Computed values

- InGaZnO4 with an amorphous structure, Ga atom (bonded to 4 O at 1.83 to 1.87 Å), pristine structure from quench run 2: r2SCAN with semicore states (remark: such values missed their lab check; a learned potential made the glass) quadrupole coupling C_Q of ⁷¹Ga -17.1 MHz